First-principles data

crystal & case & theory & remark & electron affinity χ [eV] \\
\hline
Bi2Se2Te & 2D sheet & PBE & - & 4.88 \\
InSbSeTe2 & sheet, on the lattice of BiSbSeTe2 & HSE06@PBE & doubtful & 4.23 \\
molybdenum disulfide (MoS2) & 2D sheet, under an in-plane biaxial strain of +3.6% & PBE & - & 4.82 \\
MoWO6 & 2D sheet & PBE & doubtful & 7.38 \\
Cr2IBr5 & 2D sheet, under an in-plane biaxial strain of +2% & PBEsol & doubtful & 4.73 \\
tin monoxide (SnO) & 2D sheet & RPBE & - & 1.90 \\
Hg3AsSe4I & 2D sheet, under an in-plane biaxial strain of +2% & LDA & doubtful & 3.77 \\
MoW2S4Se2 & 2D sheet & RPBE & doubtful & 3.96 \\
WSeTe & 2D sheet, under an in-plane biaxial strain of -2.4% & PBEsol & - & 3.50 \\
BePS3 & sheet & PBEsol & - & 3.99 \\
CrTiCl6 & 2D sheet & HSE06 & - & 4.64 \\
MoWSe4 & 2D sheet, under an in-plane biaxial strain of +1% & HSE06 & - & 3.83 \\